{"formula": "Sr3YFeN4", "sg": "P21/m", "xc": "DFT (r2SCAN)", "volume [Å³ per atom]": 18.1}
{"formula": "Fr3KPt2BiSb3", "sg": "Pm", "xc": "r²SCAN+rVV10", "density [g/cm³]": 7.20, "energy above competing phases [meV/atom]": 14}
{"formula": "LaMnRhO4", "sg": "Pnma", "xc": "r²SCAN+U", "density [g/cm³]": 7.03, "energy above competing phases [meV/atom]": 164}
{"formula": "W4CrFePtCu", "sg": "I4/mmm", "xc": "DFT (r2SCAN)", "remark": "the magnetic order is undecided", "net moment [μB per atom]": 0.00}
{"formula": "Fe6Zn", "sg": "R-3", "xc": "DFT (r2SCAN)", "net moment [μB per atom]": 2.20}
{"formula": "Co2Au2Se5", "sg": "P2/m", "xc": "r²SCAN+rVV10", "density [g/cm³]": 8.40, "energy above competing phases [meV/atom]": 77, "cohesive energy [eV/atom]": 3.64, "states at Fermi level [per eV per atom]": 0.22}
{"formula": "SnSb2O7", "sg": "P21/c", "xc": "r²SCAN+rVV10", "energy of formation [eV per atom]": -1.58}
{"formula": "La2CuTi4O12", "sg": "Cmmm", "xc": "hybrid DFT (HSE06)", "net moment [μB per atom]": 0.00}
{"formula": "Ba4Ti3Si(BO3)8", "sg": "R-3c", "xc": "r²SCAN+rVV10", "volume [Å³ per atom]": 11.6}
{"formula": "LiCo2F6", "sg": "C2", "xc": "r²SCAN+U", "remark": "the magnetic order is undecided", "net moment [μB per atom]": 0.00}
{"formula": "Mn2IrAl", "sg": "Pm", "xc": "DFT (r2SCAN)", "remark": "the magnetic order is undecided", "largest atomic moment [μB]": 3.62, "magnetisation [T]": 0.00, "size of the spin polarisation at Fermi level [%]": 0.00, "lead of parallel spins over the best other order [meV per magnetic atom]": -173}
{"formula": "InNbF8", "sg": "P422", "xc": "r²SCAN+rVV10", "density [g/cm³]": 5.06, "energy above competing phases [meV/atom]": 73, "cohesive energy [eV/atom]": 4.73}